Task: estimate the r²SCAN+rVV10 result for a substrate-free ultrathin HfO2 film (polar orthorhombic Pmn21 parent phase, (011) orientation, 5 cation layers) (indexed on a 3.4 × 5.1 × 3.8 Å cell, 1×2 cell, with 1 × (O²⁻ added on the positive face and O²⁻ taken off on the negative face) per 87 Å² cell) (remark: not checked against measurements; includes the effect of the field from its faces' net charge; it may have no barrier to the lower form; rough, as the bare film leaves this phase; only metastable).
Answer: per-pair energy of adding charges to the surfaces of the bare film (negative means energetically favourable) 3.893 eV

Task: estimate the r²SCAN+rVV10 result for a free-standing (001) film of 6 cation layers cut from polar orthorhombic (Pca21) ZrO2 (polar axis c, with 4 H2O taken up on each face and 1 × (H⁺ taken off on the positive face and H⁺ added on the negative face) per 27 Å² cell) (remark: not checked against measurements; rough, as the bare film leaves this phase).
Answer: ΔE_ads per cell for H2O on the clean film (negative for exothermic adsorption) -9.815 eV

Q: What does r²SCAN on r²SCAN+rVV10 geometries give for a free-standing (001) film of 6 cation layers cut from polar orthorhombic (Pca21) Hf0.5Zr0.5O2 (polar axis c, Hf and Zr in alternate planes, with 2 HCl taken up on each face per 26 Å² cell, faces named by its polarization as cut) (remark: not checked against measurements; the film left that phase as it relaxed, and what it became depends on the search; rough, as the bare film leaves this phase)?
A: The adsorption energy per HCl relative to the bare film (negative if favorable) is -1.445 eV.

Q: What does PBEsol on r²SCAN+rVV10 geometries give for the 4-cation-layer free-standing (0001) slab of hexagonal wurtzite ZnO (P63mc) (adsorption of OH⁻ at the positive polar face and H⁺ at the opposite face, each at an areal density of 2 per 36 Å², 2×2 cell) (remark: not checked against measurements; rough, as the bare film leaves this phase)?
A: The ΔE per surface charge pair added by H2O uptake, vs. the bare slab (negative if favorable) is -1.522 eV.